Os (P6_3/mmc, hexagonal), Ga substitutional
functional: RPBE on r²SCAN geometries
remark: not checked against measurements
solution energy of Ga relative to bulk Ga: 0.87 eV

uncovered GaN(10-10) surface, band of the antisymmetric Ga-N stretch of NH bonded to three Ga (2 modes per cell) at the reacting site after the step H2O(g) → OH* + H* (at two bonded surface atoms (bare Ga and bare N)), A_cell = 1.3 nm²
functional: r²SCAN+rVV10
remark: the product may have lower forms
mean length of the bonds involved in the stretch: 1.946 Å
Cartesian IFC between the bonded atoms in the bond direction: 8.9 eV/Å²

a free-standing (111) film of 6 cation layers cut from polar orthorhombic (Pca21) ZrO2, polar axis c, with 1 × (OH⁻ added on the positive face and H⁺ added on the negative face), doped with 1 La for Zr and 1 interstitial H per 46 Å² cell, dopants in the outermost cation layer at the polarization's positive face
functional: r²SCAN+rVV10
remark: not checked against measurements; sensitive to the arrangement of H
doping-induced change in the vacuum level difference (positive polar surface minus negative polar surface): -0.62 eV

atomic Cl adsorbed on Al-terminated θ-CuAl2(001) precovered with 6.2 C2H5 per nm², lateral cell area: 1.46 nm²
functional: RPBE//rev-vdW-DF2
remark: the same calculation in rev-vdW-DF2 missed its lab check on clean surfaces; the surface itself rearranges; the layer has a lower arrangement that the search missed
energy of adsorption (negative = exothermic): -2.44 eV
coverage-induced change in adsorption energy from the clean surface (positive if weaker): 1.14 eV

ScCl3* on Al/Sc-terminated Al3Sc(111) precovered with 8.6 CH3/nm², lateral cell area: 1.16 nm²
functional: optB88-vdW//rev-vdW-DF2
remark: the same calculation in rev-vdW-DF2 missed its lab check on clean surfaces; the layer rearranges into a higher form than its reference, and a lower one may exist
energy of adsorption (negative = exothermic): -1.67 eV

SnO2 (P42/mnm) doped on the Sn site at an atomic ratio Pb/(Pb + Sn) = 2.08% (5.7×10²⁰ cm⁻³), periodically doped with neutral impurities, r2SCAN cell parameters from before doping, excluding SOC
functional: DFT (r2SCAN)
remark: the same calculation in HSE06 missed its lab check
calculated shift in bandgap energy from the undoped to the doped crystal (host-like band edges): -0.061 eV

CH2NH2(ads) → CH2(ads) + NH2(ads) on NiSi(010) (Ni–Si termination, axis order b < a < c)
functional: harmonic transition-state theory on optB88-vdW//rev-vdW-DF2
remark: the same calculation in rev-vdW-DF2 missed its lab check on barriers
log10(kf/s⁻¹) at 200 °C: 3.1
log10(kf/s⁻¹) at 300 °C: 5.1
log10(kf/s⁻¹) at 400 °C: 6.5
log10 of the reverse rate constant in s⁻¹ at 300 °C, per site at unit coverages: -0.3

Si3H8 adsorbed on Si-terminated MnP-type RhSi(011) (axes b < a < c) precovered with 4.4 CH2CHCH2 per nm², 1.58 nm² cell
functional: r²SCAN+rVV10//rev-vdW-DF2
remark: the same calculation in rev-vdW-DF2 missed its lab check on clean surfaces
energy of adsorption (negative = exothermic): -0.48 eV

polar Pca2₁ phase of Hf0.5Zr0.5O2 with 6.25 cat.% Gd and compensating vacancies on 1.56% of O sites, biaxially strained (+2%) (001) film, single Hf15Zr15Gd2O63 SQS, coherent polarization reversal, O-crossing path through Pbcm (cation planes traversed)
functional: DFT (LDA)
remark: the same calculation in r2SCAN+rVV10 missed its lab check; real films switch at far lower fields
Ec (intrinsic, max. path slope, forward): 16.2 MV/cm
homogeneous-switching coercive field from the path's steepest slope, backward: 15.3 MV/cm

adjacent carbon substituents on two selenium sites of the same plane in free-standing monolayer 2H-WSe2
functional: r²SCAN+rVV10
stable charge state at midgap Fermi level: 0.00 e

Ni2Si (Pnma, orthorhombic), substitutional Pd on the Ni site, energetically preferred site among the inequivalent ones
functional: DFT (r2SCAN)
net Bader charge of palladium: -0.55 e
atomic magnetic moment of palladium: 0 μB
relaxation volume: 5.6 Å3
shortest Pd-Si interatomic distance: 2.40 Å
shortest Pd-Ni interatomic distance: 2.59 Å

bixbyite In2O3, substitutional Ge on the In site adjacent to substitutional Si on the In site, charge +2, C1 symmetry, local vibrational mode: the highest of 5 found about its light atoms, mainly a stretch of O-Si
functional: DFT (r2SCAN)
squared amplitude of the normalised mass-weighted eigenvector on one O atom at a distance of 1.67 Å from the defect Si: 0.67
KE(defect Si)/KE(mode): 0.25
squared amplitude of the normalised mass-weighted eigenvector on one O atom at a distance of 1.69 Å from the defect Si: 0.04
angular deviation from ⟨111⟩ of the motion of the silicon atom in the defect: 20 °

monoclinic HfO2, substitutional Lu on the Hf site adjacent to substitutional Sc on the Hf site, charge -1, spin 1/2, about C1 symmetry, nucleus: Hf with 7 O at 2.04 to 2.23 Å, 2.2 Å from the atom with the most spin
functional: r²SCAN on HSE06 geometries
remark: this charge is never the stable one; the isotropic part lacks core polarization
isotropic hyperfine coupling constant of ¹⁷⁷Hf: -16.1 MHz
axial part (A∥ − A_iso)/2 of the ¹⁷⁷Hf hyperfine tensor: -0.63 MHz

Si, Ge substitutional adjacent to a S substitutional, charge +1, spin 1/2, about C3v symmetry, nucleus: Si with 1 S at 2.34 Å and 3 Si at 2.34 to 2.37 Å, 4.19 Å from the atom with the most spin, mean of 3 alike
functional: PBEsol on HSE06 geometries
remark: the isotropic part lacks core polarization
Si-29 contact hyperfine constant: -4.84 MHz
anisotropic HF interaction constant b for ²⁹Si (defined by A∥ = a + 2b): -5.01 MHz

amorphous In-Zn-O with In:Zn = 2:1, O atom (neighbours Zn at 1.83 Å (which has 3 O), Zn at 1.97 Å (5 O), In at 2.04 Å (4 O); 2.59 Å from the defect) at an O vacancy (charge +2; the missing O was bonded to 1 In and 3 Zn; nearest metals Zn at 1.9 Å, Zn at 2.3 Å, Zn at 2.4 Å, In at 2.5 Å and In at 3.3 Å)
functional: LAK on r²SCAN geometries
remark: such values missed their lab check; a learned potential made the glass
oxygen-17 quadrupolar coupling C_Q: 5.15 MHz
EFG asymmetry parameter η: 0.53

ordered Ga0.125Al0.875N (Cm, monoclinic), interstitial Mg atom, ordered alloy
functional: DD-RSH-CAM
remark: a lower state may be missing; a charge may not be stable; the carriers may be the host's own; a further charge may be stable; this method missed its lab check
lowest charge state that is stable: 0.00 e

subsurface interstitial F under the Si/Ti-terminated C54-TiSi2(131) surface, axes a < b < c, the most weakly bound atom of an adsorbed layer of 9.5 F atoms/nm² (7 per cell), with the others left on the surface, most stable site 2.15 to 4.3 Å deep
functional: rev-vdW-DF2
remark: this method missed its lab check on pure metals; metastable, as a structure with a displaced host atom lies lower; reference state: metastable, as a structure with a displaced host atom lies lower
energy relative to the F adatom: 3.21 eV

amorphous Ga-Zn-O with Ga:Zn = 1:1, Zn atom (bonded to 4 O; to 5 O without the defect; 3.42 Å from the defect) at interstitial H (charge -1; as H on metal; nearest metals Zn at 1.7 Å, Zn at 1.7 Å, Ga at 2.6 Å, Ga at 3.0 Å and Zn at 3.4 Å)
functional: DFT (r2SCAN)
remark: not checked against measurements; a learned potential made the glass; the structure isn't a minimum in HSE06; usually not the lowest form at this charge; without the cell's charged background, about 0.2 eV higher per unit of positive charge; with the core hole its sign may differ
Zn 1s BE shift (initial state only) vs. mean Zn BE of the defect-free film: 0.43 eV
initial-state Zn 1s core-level shift (CLS) from the same atom's binding energy in the pristine structure: 0.27 eV

gas-phase dissociative ionization e⁻ + CrCp(NH2) → Cr(NH2) + Cp⁺ + 2 e⁻
functional: CCSD(T)//ωB97X-D3(BJ)
remark: not checked against measurements
thermochemical threshold Eth(0 K): 12.21 eV

SiO2 (amorphous, surface OH: 4.1 nm⁻²), band of the Si-C stretch of C bonded to two C and Si (mixed with the C-C stretch of CH bonded to two C; bend of CH bonded to two C; one mode per cell) at the reacting site after the step O-H* + SiPh(OMe)3 → O-SiPh(OMe)2* + MeOH, A_cell = 1.5 nm²
functional: rev-vdW-DF2
remark: such values missed their lab check in r2SCAN+rVV10; one small patch, and a learned potential made the glass; the product may have lower forms
harmonic frequency ω: 1117 cm-1

metal–ferroelectric–metal stack (Pca2_1 Hf0.5Zr0.5O2 (001) film, ZrN (001) electrodes, short-circuited), 8 cation planes thick, ordered alloy, rock-salt ZrN strained to fit the film, abrupt single-domain model, polarization counted from cubic fluorite, polarized from bottom to top, with one O moved from the film's outermost layer into the electrode at the bottom interface, one per 53 Å², neutral cell
functional: PBEsol on r²SCAN+rVV10 geometries
remark: the same calculation in r2SCAN+rVV10 missed its lab check; the defect may be spread over several sites; includes a slide or shear of the stack; includes the electrode's rearranging
energy cost of moving the O atom from the film into the electrode: 3.30 eV

pristine GaAs(110) surface, reaction ZnEt2 → ZnEt* + Et* (dissociative adsorption), lateral cell area of 1.35 nm²
functional: rev-vdW-DF2//r²SCAN+rVV10
remark: not checked against measurements
ΔE_ads before reaction (negative if bound): -0.64 eV
ΔE_rxn from the separated reactants to the product: -1.29 eV

hydroxylated α-Al2O3(1-102), with 4.1 terminal OH and 4.1 bridging OH per nm², after adsorbing 6.6 HCl per nm², A = 1.22 nm² per surface cell
functional: r²SCAN+rVV10
remark: a rebuilt layer, which a real surface needn't reach; the starting surface has a lower form
Q_Bader (mean) of added Cl bound to 1 Al: -0.81 e
average Cl–Al distance for added Cl with 1 bonded Al neighbours: 2.181 Å

amorphous InGaZnO4 generated with a cooling rate of 270 K/ps, In atom (bonded to 5 O and 1 H; to 5 O without the defect; 2.10 Å from the defect) at two interstitial H from a split H2 (charge 0; as one H on metal and a hydroxyl; the metals nearest to either H are Zn at 1.7 Å, In at 2.1 Å, Zn at 2.5 Å, Zn at 2.5 Å and In at 2.7 Å)
functional: DFT (r2SCAN)
remark: such values missed their lab check, which had only other elements; a learned potential made the glass
nuclear quadrupole interaction constant C_Q(¹¹⁵In): 195 MHz
EFG asymmetry parameter η: 0.81

adsorbate-free Ir (111) facet, N atom (bonded to 2 C and Hf, and to Ir of the surface; one of 2 alike) of intact adsorbed Hf(NEtMe)4, adsorbed at a surface density of 0.63 × 10¹⁴ per cm²
functional: r²SCAN ΔSCF on r²SCAN+rVV10 geometries
remark: not checked against measurements
core-level N 1s binding-energy shift (relative to N bonded to 2 C and Hf in gaseous Hf(NEtMe)4, after adding the adsorbate-free surface's work function): 0.69 eV
initial-state part of the N 1s shift (relative to N bonded to 2 C and Hf in gaseous Hf(NEtMe)4, after adding the adsorbate-free surface's work function): 3.12 eV
final-state (screening) part of the N 1s shift (relative to N bonded to 2 C and Hf in gaseous Hf(NEtMe)4, after adding the adsorbate-free surface's work function): -2.43 eV

monoclinic ZrO2 (P2_1/c, monoclinic), substitutional Cl on the O site adjacent to an interstitial H atom, charge -1, spin 1/2, on the O site with 3 Zr at a mean 2.09 Å, about C1 symmetry, nucleus: O with 4 Zr at 2.14 to 2.23 Å, 2.17 Å from the atom with the most spin
functional: DD-PBE0 on HSE06 geometries
Fermi contact hyperfine coupling a_iso of ¹⁷O: 0.57 MHz
uniaxial hyperfine constant b of the oxygen-17 nucleus (A∥ = a + 2b): -2.85 MHz
CQ(¹⁷O): -0.86 MHz
integrated spin magnetization in the atom's Voronoi volume: 0.035 electrons

germanium dangling bond with two Si back-bonds and one Ge back-bond near the SiO2/Si0.25Ge0.75(001) interface, Si0.25Ge0.75 relaxed, 0.9 Å into the Si0.25Ge0.75 from interface 1, total charge 0, reaction: Ge-H + H2O → Ge-OH + H2
functional: r²SCAN + harmonic transition-state theory
remark: one path at one site in one model; an end point may not be fully relaxed; the products have a lower arrangement; only H's modes are counted, with one too many at the saddle; no tunnelling; not checked against measurements
deuterium kinetic isotope effect (kH/kD) for the backward reaction at 125 °C: 1.0
deuterium kinetic isotope effect (kH/kD) for the backward reaction at 400 °C: 1.1

CH3CH2OH(ads) → CH3CHOH(ads) + H(ads) on Ru(0001) at an O precoverage of 9.8 nm⁻², lateral cell area: 1.02 nm²
functional: rev-vdW-DF2
remark: not checked against measurements
ΔE_rxn (species adsorbed separately): 0.78 eV

beta-Ga2O3, substitutional Mg on the Ga site adjacent to substitutional Mg on the Ga site, charge 0, spin 1, on the Ga site with 4 O at a mean 1.84 Å and the Ga site with 6 O at a mean 2.00 Å, about C1 symmetry, nucleus: Mg with 6 O at 2.01 to 2.13 Å, part of the defect, 2.08 Å from the atom with the most spin
functional: r²SCAN on HSE06 geometries
²⁵Mg nuclear quadrupole coupling constant: -3.98 MHz
integrated spin magnetization in the atom's Voronoi volume: -0.005 electrons

W (Im-3m, cubic), Ga randomly substituted for W, 3.0 defects per 100 lattice sites
functional: r²SCAN on PBEsol geometries
approximate W share of the projected DOS at the Fermi level: 99 %
approximate Ga share of the projected DOS at the Fermi level: 1 %

V_C near the interface of SiO2 on polar 4H-SiC surfaces (interface model 3), 1.2 Å into the 4H-SiC from interface 1, the Si face, (0001), of 4H-SiC against SiO2, at a site bonded to 4 Si, Fermi level at the VBM of 4H-SiC, against graphite
functional: hybrid DFT (HSE06)
remark: one site in one model; not converged with the cell's size; not checked against measurements
E_f (q = -2): 9.87 eV

amorphous In-Ga-Zn oxide (In:Ga:Zn = 1:1:4), O atom (neighbours Ga at 1.84 Å (which has 4 O), Ga at 1.88 Å (5 O), Zn at 2.02 Å (5 O), Zn at 2.25 Å (5 O)), defect-free, quenched sample 6
functional: DFT (r2SCAN)
remark: not checked against measurements; a learned potential made the glass
O 1s BE shift (initial state only) vs. mean O BE of the defect-free film: -0.07 eV